| compound | symmetry | theory | remark | cell parameter along the c axis [Å] |
|---|---|---|---|---|
| strontium gold germanide (SrAuGe<sub>3</sub>) | I4mm | PBEsol | doubtful | 10.20 |